First-principles data

According to r2SCAN, Gd2W2O9 in P-1 has a θ_CW of -0.69 K. According to r2SCAN, V2O(PO4) in I41/amd has a θ_CW of 331 K. According to r2SCAN, Cr2(NH3)6(NH2)3I3 in P63/mmc has a θ_CW of -303 K. At the r2SCAN+U level, Ca2Mn2Si4O11(OH)4·2H2O in C2 shows a θ_CW of 121 K. According to r2SCAN+U, barium manganate(V) in R-3m has a θ_CW of -9.3 K. According to r2SCAN+U, SrNiP2O7 in P21/c has a θ_CW of -3.0 K. At the r2SCAN+U level, Eu2Pt3Si5 in Ibam shows a θ_CW of -34 K. According to r2SCAN, K2FeS2F in P-3m1 has a θ_CW of -525 K. According to r2SCAN, Rb3Gd(BO3)2 in P-3m1 has a θ_CW of -0.91 K. According to r2SCAN+rVV10, PdRuCl6 in C2/m has a θ_CW of -40 K. At the r2SCAN+U level, RbGdNiO3 in Cmcm shows a θ_CW of -57 K. According to r2SCAN+rVV10, Hg3MnTe4 in P-43m has a θ_CW of -128 K.